Within PBEsol, S substituting for Sb in MgZrSb2 (R-3m) (1 in 14) is found to have a substitutional energy of -1.74 eV. Within PBEsol, the $\mathrm{Si_{As}}$ defect in orthorhombic ordered InP$_{0.5}$As$_{0.5}$ (Pmn2$_{1}$, no. 31) (on 1 of 8 sublattice sites) (remark: doubtful) is found to have a substitutional energy of 1.44 eV. The $\mathrm{Zn_{Ga}}$ defect (site 2 of 4) in rhombohedral ordered In$_{0.2}$Ga$_{0.8}$N (R3m, no. 160) (on 1 of 12 sublattice sites) was studied in PET-OMAD-S (machine-learned potential), where its substitutional energy equals 1.89 eV. The $\mathrm{Cu_{Fe}}$ defect in iron triantimonide skutterudite (on 1 of 8 sublattice sites) was studied in SevenNet-0 (machine-learned potential), where its substitutional energy equals 0.45 eV. The $\mathrm{P_{As}}$ defect in ThCr2Si2-type BaRu$_{2}$As$_{2}$ (I4/mmm, no. 139) (on 1 of 10 sublattice sites) was studied in PET-OMAD-S (machine-learned potential), where its substitutional energy equals -0.80 eV. The $\mathrm{Ti_{Tl}}$ defect (next to 1 As and 3 P) in rhombohedral TlAlPAs (R3m, no. 160) (on 1 of 8 sublattice sites) was studied in PBE, where its substitutional energy equals -1.15 eV. Within rev-vdW-DF2, the $\mathrm{Sb_{S}}$ defect (site 1 of 2) in monoclinic Sn$_{3}$S$_{2}$Se$_{4}$ (Cm, no. 8) (on 1 of 6 sublattice sites) is found to have a substitutional energy of 1.26 eV. The $\mathrm{K_{Sr}}$ defect in rhombohedral SrCu$_{4}$As$_{2}$ (R-3m, no. 166) (on 1 of 4 sublattice sites) was studied in r2SCAN, where its substitutional energy equals 1.42 eV. The $\mathrm{Si_{N}}$ defect (site 2 of 2) in rhombohedral B$_{3}$N$_{2}$P (R32, no. 155) (on 1 of 12 sublattice sites) was studied in PBEsol+D3 (remark: doubtful: it includes the strain energy of another functional's geometry), where its substitutional energy equals 2.80 eV. Within PET-OMAD-S (machine-learned potential), the $\mathrm{Cl_{S}}$ defect (site 2 of 2) in monoclinic MoSeS (molybdenum sulfide selenide) (C2/m, no. 12) (on 1 of 8 sublattice sites) (remark: doubtful: it includes the strain energy of another functional's geometry) is found to have a substitutional energy of 0.73 eV. Within MACE-MPA-0 (machine-learned potential), As substituting for Se in CdZnSeTe (R3m) (1 in 7) is found to have a substitutional energy of 1.28 eV. The $\mathrm{S_{Cl}}$ defect in B1 potassium chloride (on 1 of 16 sublattice sites) was studied in PET-OMat-S+D3(BJ) (machine-learned potential), where its substitutional energy equals 3.30 eV.